Q: What does GLLB-SC give for As4Mg2SiSn (I-4, no. 82)?
A: The harmonic mean of the directional hole effective masses is 0.368 m_0.

Q: What does DFT-PBEsol give for N2SSe2Y4 (C2/m, no. 12)?
A: The strong-absorption edge at α = 10 × 10⁴ cm⁻¹ is 2.632 eV, the power reflection coefficient at 589 nm is 28.00 %, the RI at 589 nm is 3.227, the optical constant k at λ = 589 nm is 0.244, the RI at 193 nm is 2.119 and the optical constant k at λ = 193 nm is 1.779.

Task: estimate the rev-vdW-DF2 result for C4Ta4Ti (I4/m, no. 87).
Answer: density of states N(E) averaged over approximately EF ± 0.4 eV 0.405 states/eV per atom

Task: estimate the MS1 result for CoCuP2Sr2(11-20) (P-6m2, no. 187) (7.8 Å thick layer).
Answer: computed energy gap 0.5 eV